DFT results

An O atom (bonded to 2 Ga and 1 Zn at 1.88 to 1.97 Å) in amorphous InGaZnO4 (cooled at 3 K/ps) (defect-free, quenched sample 2) was studied in LAK on r²SCAN geometries (remark: such values missed their lab check; a learned potential made the glass), where its quadrupole coupling C_Q of ¹⁷O equals 4.54 MHz.
An O atom (bonded to 2 In and 2 Zn at 1.90 to 2.21 Å) in amorphous In-Ga-Zn-O (In:Ga:Zn = 2:1:1) (defect-free quenched configuration #5) was studied in LAK on r²SCAN geometries (remark: such values missed their lab check; a learned potential made the glass), where its quadrupole coupling C_Q of ¹⁷O equals -1.01 MHz.
Within LAK on r²SCAN geometries, an O atom (bonded to 3 In and 1 Zn at 1.98 to 2.31 Å) in amorphous In-Ga-Zn oxide (In:Ga:Zn = 2:2:1) (defect-free, quenched sample 4) (remark: such values missed their lab check; a learned potential made the glass) is found to have a quadrupole coupling C_Q of ¹⁷O of 1.67 MHz.
Within r2SCAN meta-GGA, an O atom (bonded to 3 Ga at 1.84 to 1.94 Å) in a-Ga2O3 (defect-free quenched configuration #2) (remark: such values missed their lab check; a learned potential made the glass) is found to have a quadrupole coupling C_Q of ¹⁷O of 5.34 MHz and a field-gradient asymmetry η of 0.45.